We ran HISS on N-diniobium pentoxide (space group No. 12) (+3% biaxial strain in the (100) plane, other dimensions held) and found that its calculated smallest direct gap is 4.262 eV and its hole mass (harmonic mean over directions) is 8.690 m_e. Measurements on unstrained Nb2O5 (orthorhombic, Pbam) find a band gap of 3.5 eV.
We ran DD-r2SCANH on C7H6ClNO2 (space group P-1) (at 4.5 GPa) and found that its calculated smallest direct gap is 5.678 eV.